DFT results

| Crystal | Space group | System | Theory | Intrinsic resistivity at 300 K [uOhm cm] | measured |
|---|---|---|---|---|---|
| NbZn2 | Fd-3m | on the lattice of ZrZn2 | GGA-PBEsol | 34.9 | - |
| alpha-CW | - | (0001) biaxial strain, ε = +2% | r²SCAN | 14.9 | unstrained CW (P-6m2): resistivity = 19.2 μΩ cm (printed as conductivity) |
| CaF2-type Al₂Pt | - | (110) biaxial strain, ε = +3% | r²SCAN | 7.9 | - |
| rock-salt LuS | Fm3̄m | (001) biaxial strain, ε = +1.5% | r²SCAN | 38.3 | - |
| B2 AlRh | Pm3̄m | - | GGA-PBEsol | 4.4 | - |
| TaSb2 | I4/mcm | - | r²SCAN | 40.4 | - |
| rock-salt CTa | Fm3̄m | (001) biaxial strain, ε = -0.5% | GGA-PBEsol | 14.3 | unstrained CTa (fcc, Fm-3m): resistivity = 30 μΩ cm (293 K) |
| CGeTi₂ MAX phase | P6₃/mmc | P = 3 GPa | GGA-PBEsol | 14.8 | CGeTi2 (211 MAX phase, P63/mmc) at ambient pressure: resistivity = 30 μΩ cm (300 K) |